Simulation summary

* low-density non-crystalline InGaZnO4 (mass density 5.24 g/cm³), Zn atom (bonded to 4 O at 1.93 to 2.02 Å) (the higher in coupling of 2 such), non-defective cell, melt-quench realization 8: HSE06 on r²SCAN geometries (remark: such values missed their lab check; a learned potential made the glass) ⁶⁷Zn quadrupolar coupling constant C_Q -17.8 MHz